First-principles data

* anticotunnite lithium oxide: r2SCAN meta-GGA m_e*[001] 0.75 m0, effective electron mass in the b direction 0.82 m0, electron effective mass along [100] 0.91 m0
* AgRuF7 (silver ruthenium fluoride) (space group P2_1/c, No. 14): r²SCAN+rVV10 electric field gradient V_zz at Ag -16.0 ×10²¹ V/m², η_Q(Ag) 0.28, electric field gradient V_zz at Ru -3.40 ×10²¹ V/m², η_Q(Ru) 0.20, size of the Ru NMR quadrupolar coupling C_Q 37.8 MHz, highest ν_NQR(Ru) 11.2 MHz
* C18H30N4S2 (space group P-1, No. 2): r²SCAN+rVV10 conduction-band effective mass 2.20 m0
* MgTaVO6 (magnesium tantalum vanadium oxide) (space group P4_2nm, No. 102): r²SCAN shifted to the HSE06 gap computed blueshift of the absorption onset from the bandgap 0.41 eV, direct absorption onset at α = 10 μm⁻¹ 2.87 eV, direct absorption coefficient at 589 nm 0.00 per μm, ideal PCE at 0.5 μm absorber thickness (direct transitions only) 8.9 %